First-principles data

## cubic zinc-blende AlN with 16.7% of the cations substituted by Zn and 16.7% by Si, fully relaxed Al32Zn8Si8N48 supercell, one special quasi-random structure
HSE06 on r²SCAN+rVV10 geometries results
remark: this method missed its lab check
computed band gap (counting any defect levels): 3.72 eV

## Sc-doped rocksalt AlN with 20.8% of the cation sites substituted, fully relaxed Al38Sc10N48 supercell, one special quasi-random structure
r²SCAN+rVV10 results
remark: the same calculation in HSE06 missed its lab check
computed band gap (counting any defect levels): 2.35 eV

## planar-constrained hexagonal h-AlN with 8.33% of the cations replaced by La, pinned to the wurtzite polymorph's (0001) surface mesh, biaxial in-plane strain of +2%, cation disorder from a single Al44La4N48 SQS
LDA results
remark: the same calculation in HSE06 missed its lab check
computed band gap (counting any defect levels): 2.35 eV

## tetragonal P42/nmc ZrO2 with Sn substituting 25% of the cations, fully relaxed Zr24Sn8O64 supercell, one special quasi-random structure
HSE06 on r²SCAN+rVV10 geometries results
remark: not checked against measurements; the tetragonal cell is distorted, and is tetragonal only on average
computed band gap (counting any defect levels): 5.11 eV

## wurtzite-structure GaN containing 12.5 at.% strontium and 12.5 at.% hafnium relative to total cations, fully relaxed Ga36Sr6Hf6N48 supercell, one special quasi-random structure
HSE06 results
remark: this method missed its lab check
computed band gap (counting any defect levels): 1.97 eV

## Sr-doped polar orthorhombic ZrO2 (Pca2₁) with Sr on 3.12% of cation sites and charge-compensating vacancies on 1.56% of O sites, (001) film, 0% biaxial strain, Zr31SrO63 SQS cell, homogeneous polarization switching via the tetragonal phase
HSE06 on r²SCAN+rVV10 geometries results
computed band gap (at the transition state): 5.33 eV

## tetragonal (P42/nmc) Hf0.5Zr0.5O2 with Al on 12.5% of the cation sites, Si on 6.25% of the cation sites and compensating vacancies on 3.12% of the O sites, stress-free, one quasi-random Hf13Zr13Al4Si2O62 cell
HSE06 results
remark: not checked against measurements; the tetragonal cell is distorted, and is tetragonal only on average
computed band gap (counting any defect levels): 5.76 eV

## charge-compensated Ba-doped tetragonal Hf0.5Zr0.5O2 (P42/nmc) with Ba on 6.25% of cation sites and vacancies on 3.12% of O sites, ε_xx = ε_yy = -2% referred to the polar phase's (001) plane, this phase's own lowest-energy orientation, one SQS realization, Hf15Zr15Ba2O62
HSE06 on r²SCAN+rVV10 geometries results
remark: not checked against measurements; the tetragonal cell is distorted, and is tetragonal only on average
computed band gap (counting any defect levels): 5.49 eV